First-principles data

compound & case & functional & remark & thermochemical threshold at 0 K [eV] \\
\hline
the gas-phase ion-pair formation e⁻ + NbCl5(NCMe) → NbCl4(NCMe)⁺ + Cl⁻ + e⁻ & NCMe: acetonitrile & B2GP-PLYP-D3(BJ)//ωB97X-D3(BJ) & not checked against measurements & 6.40 \\
gas-phase dissociative ionization e⁻ + AsH(OiPr)2 → AsH(OiPr) + OiPr⁺ (rearranged) + 2 e⁻ & - & ωB97M-V//ωB97X-D3(BJ) & not checked against measurements & 8.70 \\
gas-phase ion-pair formation e⁻ + SeCl(NMe2) → SeCl⁻ + NMe2⁺ (rearranged) + e⁻ & - & PBE0-D3(BJ)//ωB97X-D3(BJ) & not checked against measurements & 5.82 \\
gas-phase dissociative electron attachment e⁻ + Hnacnac → CH3NC(CH3)CHCCH3⁻ + NHMe & parent molecule: N,N'-dimethyl-2,4-pentanediimine (enamine) & CCSD(T)//ωB97X-D3(BJ) & not checked against measurements & 3.13 \\
gas-phase dissociative ionization e⁻ + PtCl2(PMe3) → PtCl2 + PMe3⁺ + 2 e⁻ & - & ωB97M-V//ωB97X-D3(BJ) & not checked against measurements & 10.82 \\
the gas-phase dissociative electron attachment e⁻ + Te(NH2)(OtBu) → Te(NH2)⁻ + OtBu & - & CCSD(T)//ωB97X-D3(BJ) & not checked against measurements & 0.90 \\
gas-phase dissociative electron attachment e⁻ + CoCp(CO)(OH2) → CoCp(OH2)⁻ (rearranged) + CO & - & B2GP-PLYP-D3(BJ)//ωB97X-D3(BJ) & not checked against measurements; a ground state's spin is unsure; spin-contaminated & 0.13 \\
the gas-phase ion-pair formation e⁻ + BMe2(NC4H8) → BMe(NC4H8)⁺ + CH3⁻ + e⁻ & ligand: pyrrolidino & PBE0-D3(BJ)//ωB97X-D3(BJ) & not checked against measurements & 9.89 \\
gas-phase dissociative electron attachment e⁻ + TiEt4 → TiEt3⁻ (rearranged) + C2H5 & - & PBE0-D3(BJ)//ωB97X-D3(BJ) & not checked against measurements; a ground state's spin is unsure & 2.06 \\
gas-phase dissociative ionization e⁻ + AlCl2(iPr-amd) → AlCl(iPr-amd)⁺ + Cl + 2 e⁻ & iPr-amd: N,N'-diisopropylacetamidinato & B2GP-PLYP-D3(BJ)//ωB97X-D3(BJ) & not checked against measurements & 10.69 \\
reaction TaF$_4$(OH)(g) + e⁻ → TaF$_4$(g) + OH⁻(g) & - & CCSD(T)//ωB97X-D3(BJ) & not checked against measurements & 3.24 \\
gas-phase dissociative electron attachment e⁻ + SbH(tBu)2 → SbH(tBu) + tBu⁻ & - & ωB97M-V//ωB97X-D3(BJ) & not checked against measurements & 2.16 \\
gas-phase dissociative ionization e⁻ + Co(CO)(NO)(thf) → Co(CO)(NO) + THF⁺ + 2 e⁻ & thf: tetrahydrofuran & B2GP-PLYP-D3(BJ)//ωB97X-D3(BJ) & not checked against measurements & 9.90 \\
gas-phase ion-pair formation e⁻ + MnCp(CO)(OH2) → Mn(CO)(OH2)⁺ + Cp⁻ + e⁻ & - & PBE0-D3(BJ)//ωB97X-D3(BJ) & not checked against measurements; a ground state's spin is unsure & 7.15 \\
gas-phase dissociative ionization e⁻ + SeH(NMe2) → SeH + NMe2⁺ (rearranged) + 2 e⁻ & - & B2GP-PLYP-D3(BJ)//ωB97X-D3(BJ) & not checked against measurements & 7.73 \\
gas-phase dissociative electron attachment e⁻ + GeMe3(NiPr2) → GeMe3 + NiPr2⁻ & - & ωB97M-V//ωB97X-D3(BJ) & not checked against measurements & 2.40 \\
gas-phase dissociative ionization e⁻ + GeMe3(NSi2H6) → GeMe2(NSi2H6) + CH3⁺ + 2 e⁻ & - & CCSD(T)//ωB97X-D3(BJ) & not checked against measurements & 13.26 \\
gas-phase dissociative ionization e⁻ + Se(NHMe)(NEtMe) → Se(NEtMe)⁺ + NHMe + 2 e⁻ & - & B2GP-PLYP-D3(BJ)//ωB97X-D3(BJ) & not checked against measurements & 9.47 \\
gas-phase dissociative electron attachment e⁻ + LaCl2(OtBu) → LaCl(OtBu) + Cl⁻ & - & PBE0-D3(BJ)//ωB97X-D3(BJ) & not checked against measurements & 1.69 \\
gas-phase dissociative electron attachment e⁻ + In(iPr)2 → In(iPr)⁻ + iPr & - & CCSD(T)//ωB97X-D3(BJ) & not checked against measurements & 0.51 \\
gas-phase dissociative electron attachment e⁻ + Zr(MeCp)(OMe) → Zr(OMe) + MeCp⁻ & - & CCSD(T)//ωB97X-D3(BJ) & not checked against measurements & 2.76 \\
gas-phase ion-pair formation e⁻ + NbPhF4 → NbPhF3⁺ + F⁻ + e⁻ & - & B2GP-PLYP-D3(BJ)//ωB97X-D3(BJ) & not checked against measurements & 9.03 \\
gas-phase dissociative ionization e⁻ + In(NH2)(NHtBu)2 → In(NHtBu)2 + NH2⁺ + 2 e⁻ & - & B2GP-PLYP-D3(BJ)//ωB97X-D3(BJ) & not checked against measurements & 14.07 \\
gas-phase dissociative electron attachment e⁻ + NbCl5(NHMe2) → NbCl5⁻ + HNMe2 & - & PBE0-D3(BJ)//ωB97X-D3(BJ) & not checked against measurements & -1.99 \\
gas-phase dissociative electron attachment e⁻ + Te(OH)(OtBu) → Te(OtBu)⁻ + OH & - & ωB97M-V//ωB97X-D3(BJ) & not checked against measurements & 1.00 \\
gas-phase dissociative electron attachment e⁻ + Ti(NMe2)3(OSiH3) → Ti(NMe2)3 + SiH3O⁻ & - & B2GP-PLYP-D3(BJ)//ωB97X-D3(BJ) & not checked against measurements & 2.47 \\
gas-phase dissociative ionization e⁻ + WCl5(SMe) → WCl5 + SMe⁺ (rearranged) + 2 e⁻ & - & r2SCAN-D4//ωB97X-D3(BJ) & not checked against measurements & 9.61 \\
the gas-phase dissociative electron attachment e⁻ + AlMe2(NC4H8) → AlMe2⁻ + NC4H8 & ligand: pyrrolidino & CCSD(T)//ωB97X-D3(BJ) & not checked against measurements & 3.14 \\
the gas-phase dissociative electron attachment e⁻ + MgH(NiPr2) → Mg(NiPr2)⁻ + H & - & PBE0-D3(BJ)//ωB97X-D3(BJ) & not checked against measurements & 1.89 \\
gas-phase dissociative ionization e⁻ + Pt(MeCp)HMe2 → Pt(MeCp)Me2⁺ + H + 2 e⁻ & - & r2SCAN-D4//ωB97X-D3(BJ) & not checked against measurements & 9.43 \\
gas-phase dissociative ionization e⁻ + Zr(NMe2)3(O2CH) → Zr(NMe2)2(O2CH) + NMe2⁺ (rearranged) + 2 e⁻ & - & PBE0-D3(BJ)//ωB97X-D3(BJ) & not checked against measurements & 9.52 \\
the gas-phase dissociative ionization e⁻ + Zr(NH2)2(NMe2) → Zr(NH2)2 + NMe2⁺ (rearranged) + 2 e⁻ & - & B2GP-PLYP-D3(BJ)//ωB97X-D3(BJ) & not checked against measurements; a ground state's spin is unsure & 9.88 \\